Simulation summary

- aqueous [Ge(C6H4O2)2(H2O)2], octahedral, singlet, ligand bound by 4 phenolic O; ligand, in any protonation state: catecholate: B3LYP-D4/C-PCM with no outer waters maximum harmonic frequency ω_max 3785 cm⁻¹
- aqueous [Ni(C2O4)2(H2O)2]²⁻, octahedral, triplet, ligand bound by 4 carboxyl O; ligand, in any protonation state: oxalate: B3LYP-D4/C-PCM with no outer waters maximum harmonic frequency ω_max 3828 cm⁻¹
- [Ge(C2H3O2)(OH)3(H2O)] in aqueous solution, trigonal bipyramidal, singlet, ligand bound by 1 carboxyl O; ligand, in any protonation state: acetate: B3LYP-D4/C-PCM with no outer waters maximum harmonic frequency ω_max 3797 cm⁻¹
- [MoO2(C2H3O2)(OH)(H2O)2] in aqueous solution, distorted octahedral, singlet, ligand bound by 1 carboxyl O; ligand, in any protonation state: acetate: B3LYP-D4/C-PCM with no outer waters maximum harmonic frequency ω_max 3823 cm⁻¹
- [Co(NH3)2(H2O)4]2+ (solvent: water), octahedral quartet, three unpaired electrons: B3LYP-D4/C-PCM with no outer waters maximum harmonic frequency ω_max 3830 cm⁻¹
- aqueous CH2O2, singlet, protonated at carboxyl O; ligand, in any protonation state: formate: B3LYP-D4/C-PCM with no outer waters maximum harmonic frequency ω_max 3670 cm⁻¹
- aqueous [Ru(HSO4)(H2O)5]²⁺, octahedral, doublet, ligand bound by 1 sulfuryl O, protonated at sulfuryl O; ligand, in any protonation state: sulfate: B3LYP-D4/C-PCM with no outer waters maximum harmonic frequency ω_max 3772 cm⁻¹
- aqueous [VOCl2(OH)2]²⁻, trigonal bipyramidal, doublet: B3LYP-D4/C-PCM with no outer waters maximum harmonic frequency ω_max 3768 cm⁻¹
- aqueous-phase [Cu(CHN4)(H2O)4]+, square pyramidal, doublet, ligand bound by 1 ring N; ligand, in any protonation state: tetrazolate: B3LYP-D4/C-PCM with no outer waters maximum harmonic frequency ω_max 3835 cm⁻¹
- aqueous species MoCl(OH)5²⁻, octahedral structure, 2S + 1 = 3: B3LYP-D4/C-PCM with no outer waters maximum harmonic frequency ω_max 3787 cm⁻¹
- aqueous [Ni(C6H6NO6)(H2O)2]⁻, octahedral, triplet, ligand bound by 1 amine N and 3 carboxyl O; ligand, in any protonation state: nitrilotriacetate: B3LYP-D4/C-PCM with no outer waters maximum harmonic frequency ω_max 3834 cm⁻¹
- aqueous-phase [Pt(NO3)(H2O)3]+, square planar, singlet, ligand bound by 1 O; ligand, in any protonation state: nitrate: B3LYP-D4/C-PCM with no outer waters maximum harmonic frequency ω_max 3757 cm⁻¹
- aqueous species C6H13NO4, singlet, protonated at alcohol O ×2 and amine N; ligand, in any protonation state: bicinate: B3LYP-D4/C-PCM with no outer waters maximum harmonic frequency ω_max 3802 cm⁻¹
- [WOF2(OH)(H2O)2] in aqueous solution, spin-1/2, in a distorted octahedral environment: B3LYP-D4/C-PCM with no outer waters maximum harmonic frequency ω_max 3826 cm⁻¹
- aqueous species SiO2F(OH)²⁻, tetrahedral, S = 0: B3LYP-D4/C-PCM with no outer waters maximum harmonic frequency ω_max 3814 cm⁻¹
- [Cu(C2H3O2)(H2O)] in aqueous solution, linear, singlet, ligand bound by 1 carboxyl O; ligand, in any protonation state: acetate: B3LYP-D4/C-PCM with no outer waters maximum harmonic frequency ω_max 3799 cm⁻¹
- [Ru(C6H5O2)(H2O)4]2+ (solvent: water), octahedral, doublet, ligand bound by 1 phenolic O and 1 phenolic OH, protonated at coordinated phenolic O; ligand, in any protonation state: catecholate: B3LYP-D4/C-PCM with no outer waters maximum harmonic frequency ω_max 3797 cm⁻¹
- aqueous [Hf(NO2)(OH)3(H2O)2], distorted octahedral, singlet, ligand bound by 1 O; ligand, in any protonation state: nitrite: B3LYP-D4/C-PCM with no outer waters maximum harmonic frequency ω_max 3844 cm⁻¹
- aqueous-phase [Ba(NO3)(H2O)8]+, distorted capped square antiprismatic, singlet, ligand bound by 1 O; ligand, in any protonation state: nitrate: B3LYP-D4/C-PCM with no outer waters maximum harmonic frequency ω_max 3851 cm⁻¹
- aqueous species Sn(OH)6²⁻, octahedral structure, 2S + 1 = 1: B3LYP-D4/C-PCM with no outer waters maximum harmonic frequency ω_max 3801 cm⁻¹
- aqueous [ScF(OH)(H2O)4]⁺, octahedral, singlet: B3LYP-D4/C-PCM with no outer waters maximum harmonic frequency ω_max 3840 cm⁻¹
- [Cu(CH3O3S)(H2O)3] in aqueous solution, roughly tetrahedral, singlet, ligand bound by 1 sulfuryl O; ligand, in any protonation state: methanesulfonate: B3LYP-D4/C-PCM with no outer waters maximum harmonic frequency ω_max 3825 cm⁻¹
- aqueous [Ru(NH3)6]³⁺, octahedral, doublet: B3LYP-D4/C-PCM with no outer waters maximum harmonic frequency ω_max 3539 cm⁻¹
- [Ta(O2)3(H2O)2]− in water, distorted dodecahedral, singlet, ligand bound by 6 O; ligand, in any protonation state: peroxide: B3LYP-D4/C-PCM with no outer waters maximum harmonic frequency ω_max 3826 cm⁻¹